Simulation summary

* rock-salt AlAs (Fm-3m), (001) surface, 13.1 Å film: optB88-vdW (remark: doubtful) electronic density of states at the Fermi level N(EF) 0.387 states/eV per atom
* TlAgTiMg, (110)-oriented slab, thickness ≈ 10 Å: DFT (r2SCAN) (remark: doubtful) electronic density of states at the Fermi level N(EF) 0.722 states/eV per atom
* (100) MnP-type nickel monosilicide surface, 12.7 Å thick layer: DFT (r2SCAN) electronic density of states at the Fermi level N(EF) 0.416 states/eV per atom
* BaSnGe2 (Cmcm), (001) surface, 10.4 Å film: DFT (r2SCAN) electronic density of states at the Fermi level N(EF) 0.156 states/eV per atom
* B11 CuTi: DFT-PBE electronic density of states at the Fermi level N(EF) 0.617 states/eV per atom, average electron speed at the Fermi level 3.895 10⁵ m/s
* indium phosphide (P4/nmm), two-dimensional (2D) nanosheet, 1-layer-thick film: DFT (LDA) (remark: doubtful) electronic density of states at the Fermi level N(EF) 0.250 states/eV per atom
* (010) AgSe surface (C2/c), 8.2 Å thick layer: DFT (LDA) electronic density of states at the Fermi level N(EF) 0.662 states/eV per atom
* (100) AlNi2As surface (Pmn21), 10.6 Å thick layer: DFT (LDA) electronic density of states at the Fermi level N(EF) 0.420 states/eV per atom
* fcc Fe (Fm-3m), (001) surface, 7.0 Å film: revPBE (remark: not the ground state) electronic density of states at the Fermi level N(EF) 1.242 states/eV per atom, spin polarization near the Fermi level -56.11 %, largest single-site spin moment (m_max) 2.747 Bohr magnetons
* (001) Ti2ZrN3 surface (Immm), 9.3 Å thick layer: DFT-PBE electronic density of states at the Fermi level N(EF) 0.348 states/eV per atom
* TiAl2 (I41/amd), (001) surface, 18.1 Å film: DFT-PBE electronic density of states at the Fermi level N(EF) 0.386 states/eV per atom
* (11-20) NbTaN2 surface (P-6m2), 10.3 Å thick layer: DFT-PBE electronic density of states at the Fermi level N(EF) 0.258 states/eV per atom
* (010) titanium disilicide surface (Immm), 5.1 Å thick layer: DFT-PBE electronic density of states at the Fermi level N(EF) 0.853 states/eV per atom
* (010) NiPtSi2 surface (Pmn21), 10.8 Å thick layer: DFT (r2SCAN) electronic density of states at the Fermi level N(EF) 0.247 states/eV per atom
* LuS (P63/mmc), (10-10) surface, 15.7 Å film: DFT (r2SCAN) electronic density of states at the Fermi level N(EF) 0.543 states/eV per atom
* SnTiS2Se2 (Cm), two-dimensional (2D) nanosheet, thickness of 3 layers: DFT (LDA) electronic density of states at the Fermi level N(EF) 0.204 states/eV per atom
* osbornite (titanium nitride), (110) surface plane, 5.9 Å thick layer: DFT (r2SCAN) electronic density of states at the Fermi level N(EF) 0.478 states/eV per atom
* (111) AgTi3 surface (Pm-3m), 7.0 Å thick layer: DFT (LDA) (remark: doubtful) electronic density of states at the Fermi level N(EF) 1.556 states/eV per atom